DFT results

W3S5Se, ultrathin sheet by hybrid DFT (HSE06) → calculated lowest direct bandgap 2.452 eV
Li2SrSiO4 in P3121, +1.12% shear strain between [11-20] and [1-100] by DFT-PBEsol → mean NN distance 1.833 Å, smallest first-neighbour distance of oxygen 1.648 Å, longest O–neighbour distance in the first coordination sphere 1.656 Å
CuZnAs in F-43m, +1% biaxial strain in the (001) plane by DFT-PBE → cell volume per atom 17.6 Å3/atom
Zn2STe in #160 by DFT (LDA) → cell volume per atom 22.5 Å3/atom